Calculated properties

rock-salt NaF; r2SCAN + spin-orbit coupling; valence-band spin-orbit splitting Δ<sub>SO</sub> 0.062 eV; spin splitting of the valence band 0.00 meV; linear-in-k valence-band spin-splitting parameter 0.00 eV Å; energy separation of the spin-split conduction bands 0.00 meV; conduction-band spin-splitting coefficient α 0.00 eV Å
Ca<sub>2</sub>CuO<sub>2</sub>Cl (R-3m, rhombohedral); r2SCAN + spin-orbit coupling; valence-band spin-orbit splitting Δ<sub>SO</sub> 0.18 eV; spin splitting of the valence band 0.00 meV; linear-in-k valence-band spin-splitting parameter 0.00 eV Å; energy separation of the spin-split conduction bands 0.00 meV; conduction-band spin-splitting coefficient α 0.00 eV Å
strontium titanium fluoride SrTiF<sub>6</sub> (Fm-3m, cubic); r2SCAN + spin-orbit coupling; valence-band spin-orbit splitting Δ<sub>SO</sub> 0.032 eV; spin splitting of the valence band 0.00 meV; linear-in-k valence-band spin-splitting parameter 0.00 eV Å; conduction-band spin-orbit splitting Δ<sub>SO</sub> 0.037 eV; energy separation of the spin-split conduction bands 0.00 meV
AgBC<sub>4</sub>N<sub>4</sub> (P-43m, cubic); r2SCAN + spin-orbit coupling; valence-band spin-orbit splitting Δ<sub>SO</sub> 0.19 eV; spin splitting of the valence band 2 meV; energy separation of the spin-split conduction bands 0.00 meV